DFT results

Compound; Space group; Case; Functional; Remark; Result
C5H7N3O3; P21/c; P = 2 GPa; rVV10; -; calculated band gap 1.77 eV
HfPd5; Cmmm; -; hybrid DFT (HSE06); -; volume 15.6 Å³/atom
GdNiSb2; P4/nmm; -; PET-OMat-S (machine-learned potential); -; formation energy -0.70 eV/atom
RaP2O6; P-31m; lattice parameters set to RaAs2O6 values; DFT (r2SCAN); -; bulk modulus 72 GPa
Ba2BiVN4; P4mm; P = 8 GPa; DFT (PBEsol); -; density of states within about 0.2 eV of the Fermi level 0.200 states/eV per atom
CuN2; R-3m; lattice parameters set to CuO2 values; r2SCAN+D3(BJ); without LO-TO splitting; highest zone-center phonon frequency 584 cm-1
Cs2BaCd2Se4; C2/m; -; DFT (PBEsol); -; "shear modulus (Hill average) 11.92 GPa; Young's modulus (Hill average) 29.91 GPa; Poisson's ratio (Hill average) 0.254; longitudinal speed of sound in a polycrystal 2.666 km/s; transverse speed of sound in a polycrystal 1.530 km/s"
Al4N2PAs; R3m; +3.6% biaxial strain in the (11-20) plane, other dimensions held; DFT (r2SCAN); -; "density of states within about 0.2 eV of the Fermi level 0.066 states/eV per atom; energy relative to the unstrained cell 33.18 meV/atom; mean in-plane stress, positive in tension 8.759 GPa"